When the (100) surface of Ba2CdP2 (Cmc21) (8.9 Å film) is calculated with BLYP, the conduction band minimum below the vacuum level is 1.7 eV.
We ran PBEsol on Mn6IrCo (P-6m2) and found that its DOS near EF (about ±0.4 eV) is 1.095 states/eV per atom.
When Be(Si) in fluorite-type cobalt disilicide (Fm-3m) (1 out of 32) is calculated with vdW-DF3-opt1 (remark: doubtful), the substitution energy is 1.0 eV.
When Zn(Al) in LaCo4Al (P-6m2) (1 out of 6) is calculated with PET-OMat-S (machine-learned potential), the substitution energy is 0.6 eV.